{"compound": "NiAsO3", "space_group": "#160", "method": "GGA-PBEsol", "lattice constant a [Å]": 5.332, "lattice constant c [Å]": 6.831, "density [g/cm³]": 5.379, "mean distance to the nearest neighbour [Å]": 1.874, "mean distance from Ni to its 6 nearest neighbours [Å]": 1.931}
{"compound": "θ-tantalum(III) nitride", "space_group": "#187", "system": "neutral interstitial hydrogen atom, calculated in a cell of 36 atoms", "method": "GGA-PBEsol", "density of states within about 0.4 eV of the Fermi level [states/eV per atom]": 0.080}